Simulation summary

crystal & case & functional & remark & result \\
\hline
CNH* → CN* + H* on the Mo/Si-terminated (110) surface of tetragonal MoSi$_{2}$ & - & r2SCAN+rVV10//rev-vdW-DF2 & the same calculation in rev-vdW-DF2 missed its lab check & reaction barrier measured from the adsorbed reactant 1.26 eV \\
one W atom on unsupported monolayer 1H-MoS$_{2}$ with a 21.8° tilt boundary of pentagon-heptagon pairs, S-S bonded & - & r2SCAN+rVV10 & not checked against measurements; the atom falls into the opening, which then holds it; leaving the opening costs more & activation energy for penetration of the sheet from the site where it lands 0.00 eV \\
gas-phase dissociative ionization e⁻ + MoCp(CO)2(NO) → Mo(CO)2(NO)⁺ + Cp + 2 e⁻ & - & r2SCAN-D4//ωB97X-D3(BJ) & not checked against measurements & 0 K thermochemical threshold energy 11.71 eV \\
monoclinic ZrO$_{2}$ & sulfur dopant on an oxygen site (SO), O site in a shell of 3 Zr, mean radius 2.09 Å, charge states +6 and +5 with net moments of 0 μB and 1 μB respectively, the +5 state being metastable & HSE06 hybrid DFT & it has rearranged away from the named sites; one charge is never the lowest (negative U); an unsure charge correction; from an extrapolated curve; such barriers missed their lab check, and real ones can be far lower & classical electron capture barrier at charge +6 from the configuration coordinate diagram 0.08 eV; E$_{b}$ (Marcus), electron capture, q = +6 0.04 eV \\
transition state of the gas-phase reaction Ru(dmbd)(CO)2 + SiH3NHSiH3 → RuH(N(SiH3)2)(dmbd)(CO)2 & singlet path; second reactant: a molecular model of an imide bridge; surface modeled: silicon nitride; dmbd: 2,3-dimethylbutadiene & ωB97X-D3(BJ) & - & d(H–N) of the breaking bond 1.57 angstrom; Mayer bond order of the scissile hydrogen–nitrogen bond 0.20; r_Ru–H (forming bond) 1.60 angstrom; MBO(Ru···H) for the bond being formed 0.64; r_Ru–N (forming bond) 2.18 angstrom; MBO(Ru···N) for the bond being formed 0.47 \\
gas-phase dissociative electron attachment e⁻ + WF5(NHMe) → WF5 + NHMe⁻ & - & r2SCAN-D4//ωB97X-D3(BJ) & not checked against measurements & 0 K thermochemical threshold energy 3.18 eV \\
gaseous [CoCl2]2 & - & PBE0-D3(BJ) & a ground state's spin is unsure & energy of the septet relative to the singlet 3.3 kJ/mol \\
gaseous P(OEt) & name: ethoxophosphorus & ωB97M-V without VV10//ωB97X-D3(BJ) & not checked against measurements & mean static electronic polarisability 8.75 Å3 \\
initially clean Al(110) after adsorption of 1.1 O atoms per nm² & reaction O(g) → O(surface), A = 0.90 nm² per surface cell & rev-vdW-DF2//r2SCAN+rVV10 & r2SCAN+rVV10 missed its lab check & average ΔE of reaction over the coverage range from zero to the present coverage -7.17 eV \\
amorphous InGaZnO$_{4}$ with 6.9 OH groups/nm² & F atom (in F4HOW; bonded to W; accepting an H bond from O; one of 4 alike) of the adsorbed product of the step O-WF5* + H2O → O-WF4(OH)* + HF (earlier: WF6 binds at O-H and loses F as HF), coverage 0.86 × 10¹⁴ cm⁻² & r2SCAN on r2SCAN+rVV10 geometries & one small patch, and a learned potential made the glass; the surface is metastable, as it has a lower form; the product may have lower forms & initial-state Bader charge of F (no core hole) -0.63 e; Q$_{Bader}$ of F (final state, incl. core-hole charge) 0.03 e; screening electrons gained by the adsorbate with the core hole (Bader count, which overstates charge transfer) 0.28; range of initial-state F 1s core-level shifts among like atoms (max − min) 0.17 eV \\
CF$_{3}$C(O)$_{2}$CHC(CF$_{3}$)O(ads) on Cu(111) & - & rev-vdW-DF2 & - & minimum adsorbate–surface O–Cu distance 1.98 angstrom; longest oxygen-carbon bond length in the adsorbate 1.42 angstrom; longest carbon-carbon bond length in the adsorbate 1.56 angstrom; longest carbon-fluorine bond length in the adsorbate 1.37 angstrom \\
F-43m SiGe containing 7.3×10²⁰ cm⁻³ of In_Si defects (3.12% of Si sites) & chemically ordered alloy, periodic neutral impurities, r2SCAN lattice of the undoped host, spin-orbit coupling neglected & LAK on r2SCAN geometries & not checked against measurements & doping-induced shift of the lowest sublevel of the split valence band edge -0.728 eV; lowest-sublevel spectral weight of the split valence band edge E$_{v}$ 12 %; change in energy with doping of the next-to-lowest level arising from valence band edge splitting 0.190 eV; SW of the 2nd-lowest VBM sublevel 86 % \\
Cl-terminated Si(100)-(2×1), one Cl per surface dimer atom & methylsilane adsorbed, slab cell with a surface area of 1.18 nm² & rev-vdW-DF2//r2SCAN+rVV10 & not checked against measurements & adsorption energy of the intact molecule, negative when bound -0.18 eV \\
aqueous reaction Ti(OH)$_{3}$-OSi(OH)$_{3}$ + HCl (Ti–O cleavage, Ti silicate cluster model) & via initial addition of the incoming ligand to the metal, 1 M etchant as a preformed complex, 3 added explicit waters & LC-ωPBE-D3(BJ)/SMD//B3LYP-D4 & this method missed its lab check; includes the metal's uptake of water; the metal may hold too few waters; forms with a further bridge, which can be much lower, were left out & free energy of the product complex with respect to the isolated reactants at 25 °C 11.9 kJ mol⁻¹ \\
the reaction CH3CH(CH)NC(CH3)NCH(CH2)CH3* → CH3CH(CH)NC(CH3)NCH(CH)CH3* + H* on Co(0001) & - & r2SCAN+rVV10//rev-vdW-DF2 & the same calculation in rev-vdW-DF2 missed its lab check; its magnetic state may differ from rev-vdW-DF2's & reaction barrier measured from the adsorbed reactant 0.76 eV \\
pyridine adsorbed on aminated monoclinic HfO2(001), with 3.8 bridging NH2 and 3.8 bridging OH per nm² & molecularly adsorbed at 0.95 per nm² & r2SCAN+rVV10 & the surface is metastable, as it has a lower form & shortest N-Hf bond length between adsorbate and surface 2.64 angstrom \\
hydroxylated α-Al$_{2}$O$_{3}$(0001) surface with 15.3 bridging OH groups per nm² & Al atom (in C3H7AlO; bonded to O, and to 3 O of the surface) of the adsorbed product of the step O-H* + O-AlMe(OiPr)* → (O)2Al(OiPr)* + CH4 (earlier: AlMe2(OiPr) monomer binds at O-H and loses Me as CH4), coverage 0.73 × 10¹⁴ cm⁻² & r2SCAN+rVV10 & the product may have lower forms & d_Al-O 1.69 angstrom; minimum Al–O bond distance to the substrate 1.74 angstrom; longest adsorbate–surface Al–O bond 1.85 angstrom; height above the topmost non-hydrogen atom of the adsorbate-free surface 1.0 angstrom \\
a-SiO$_{2}$ with 4.1 F/nm² & reaction Si* + F* + Si(CH3)3(OCH3)(g) → Si(OCH3)* + SiF(CH3)3(g) at a top Si atom (originally bonded to 3 O and 1 F), A = 1.45 nm² per surface cell & rev-vdW-DF2//r2SCAN+rVV10 & not checked against measurements; one patch of a glass that a learned potential made & reaction energy of ligand uptake -0.23 eV \\
4H-SiC & carbon-arsenic pair (CSi–AsSi), polytype 4H, defect charge +1, local symmetry C1 & PBEsol at r2SCAN's lattice & the defect has a further local mode, which wasn't calculated & average C–C bond length over 4 bonds to the defect C 1.655 angstrom \\
hydrogen in-diffusion at the stepped Mo(321) surface & 1.8 H/nm², most stable surface site → most stable subsurface site within the top 2.15 Å, no tunneling correction & rev-vdW-DF2 + harmonic transition-state theory & - & decimal logarithm of the rate constant k in reciprocal seconds at 200 °C -2.7; decimal logarithm of the rate constant k in reciprocal seconds at 300 °C 0.0; decimal logarithm of the rate constant k in reciprocal seconds at 400 °C 1.9 \\
Rh(111) + 4.0 Br nm⁻² (terrace) & etch step *RhBr2 + *Br → RhBr3(g) (the Rh is an adatom, and takes Br from the terrace), A = 0.99 nm² per surface cell & r2SCAN+rVV10 & not checked against measurements; r2SCAN+rVV10's magnetism here may be an artefact & reaction energy to the adsorbed product in its most stable configuration found -0.14 eV \\
HF$_{2}$⁻-mediated Si–N bond breaking in the Si(NHSiH$_{3}$)$_{2}$(OH)-NHSiH$_{3}$ cluster model of silicon nitride in water & extra explicit waters: 3, etchant: 1 M, mechanism: associative & ωB97M-V/SMD//B3LYP-D4 & this method missed its lab check & ΔG of the reactant complex vs. separated reactants (25 °C) 19.0 kJ mol⁻¹; first transition-state free energy referenced to the reactants at infinite separation (silicon–fluorine bond formation, 25 °C) 53.8 kJ mol⁻¹; ΔG(INT1, adduct) at 25 °C relative to separated reactants 24.9 kJ mol⁻¹; G$_{rel}$ of the 2nd TS (2 H transfers, T = 25 °C, zero at isolated reactants) 45.8 kJ mol⁻¹; ΔG of the second intermediate vs. separated reactants (adduct, 25 °C) -5.1 kJ mol⁻¹; ΔG‡ for Si-N bond cleavage via TS3 measured from the separated reactants at 25 °C 2.9 kJ mol⁻¹ \\
tetragonal (P42/nmc) HfO2 with Al on 12.5% of the cation sites and compensating vacancies on 3.12% of the O sites, with the dopants filling adjacent cation planes in turn, normal to the polar phase's a axis & Hf$_{28}$Al$_{4}$O$_{62}$ cell at its equilibrium lattice parameters & HSE06 hybrid DFT & not checked against measurements; the tetragonal cell is distorted, and is tetragonal only on average; the cell is held, and may deform if free & mean optical dielectric constant 4.24 \\
amorphous InGaO_x (In/Ga = 1/2) & Ga atom (bonded to 5 O; 3.94 Å from the defect) at an O vacancy holding one H (charge -1; as H on metal; the missing O was bonded to 1 In and 3 Ga; nearest metals In at 2.0 Å, Ga at 2.1 Å, Ga at 2.2 Å, Ga at 2.4 Å and Ga at 3.2 Å) & HSE06 on r2SCAN geometries & such values missed their lab check; a learned potential made the glass; metals trap two of the electrons, and in HSE06 such forms are almost never as stable as charge +1 & ⁷¹Ga quadrupole coupling C_Q (eQV_zz/h) 19.4 MHz \\